{"compound": "CoSi", "space_group": "No. 198", "system": "Sb_Si defect", "method": "DFT-PBEsol", "remark": "not checked against measurements", "formation energy relative to the most stable Sb site in the extreme Co-rich limit, where a native defect has zero formation energy [eV]": 0.00, "formation energy relative to the most stable Sb site in the extreme Si-rich limit, where a native defect has zero formation energy [eV]": 0.00, "formation energy above that of the most favorable Sb site, for chemical potentials at the middle of their allowed range [eV]": 0.00}